Simulation summary

With GGA-PBEsol, we obtain for hexagonal HfTa₂W₂B₄C₃ (space group P6̄m2) an E_form of -0.61 eV atom⁻¹.
Calculations on CoWO3(SeO4) (space group P-1) with r2SCAN+U+rVV10 yield a volume per atom of 14.2 Å3/atom.
With r2SCAN+rVV10, we obtain for Al5Sb4P (space group P-4m2) an E_form of -0.30 eV atom⁻¹.
With r2SCAN+DMFT at 600 K with a fixed double counting, we obtain for tetragonal Fe₃RhAl₄ (space group P4/mmm) (double counting: fixed, bands: r2scan, kelvin: 600) a spectral weight on magnetic ions normalised to the total at the poorer edge of the DMFT energy gap, assigned 0 if there is no gap or a broad band sets it of 0.00 %.